Simulation summary

Q: What does r²SCAN give for Rh₇Sb in Fm-3m, no. 225?
A: The imaginary part of the dielectric constant due to interband transitions at 0.5 eV is 146, the imaginary part of the dielectric constant due to interband transitions at 0.75 eV is 101, the imaginary part of the dielectric constant due to interband transitions at 1 eV is 68, the imaginary part of the dielectric constant due to interband transitions at 1.25 eV is 50, the imaginary part of the dielectric constant due to interband transitions at 1.5 eV is 42 and the imaginary part of the dielectric constant due to interband transitions at 2 eV is 30.

Q: What does r²SCAN give for MgAg₇Al₄ in P-3m1, no. 164?
A: The imaginary part of the dielectric constant due to interband transitions at 3 eV is 15 and the imaginary part of the dielectric constant due to interband transitions at 5 eV is 2.7.